First-principles data

- gaseous SbH2(OtBu), name: (tert-butoxo)dihydridoantimony: ωB97M-V//ωB97X-D3(BJ) O 2p character of the orbital vacated on vertical ionization 32 %, Sb 5p character of the orbital vacated on vertical ionization 32 %, H 1s character of the orbital vacated on vertical ionization 15 %, Sb 5s character of the orbital vacated on vertical ionization 10 %, C 2p character of the orbital vacated on vertical ionization 9 %, root-mean-square radius of the orbital emptied on vertical ionisation 2.0 Å
- gaseous NbF5(thf), name: pentafluoro(tetrahydrofuran)niobium: ωB97M-V//ωB97X-D3(BJ) O 2p character of the orbital vacated on vertical ionization 59 %, H 1s character of the orbital vacated on vertical ionization 22 %, C 2p character of the orbital vacated on vertical ionization 14 %, root-mean-square radius of the orbital emptied on vertical ionisation 1.6 Å
- gaseous TaO(OH)(OtBu)2, name: bis(tert-butoxo)(hydroxo)oxotantalum: ωB97M-V//ωB97X-D3(BJ) O 2p character of the orbital vacated on vertical ionization 69 %, C 2p character of the orbital vacated on vertical ionization 23 %, H 1s character of the orbital vacated on vertical ionization 4 %, root-mean-square radius of the orbital emptied on vertical ionisation 2.5 Å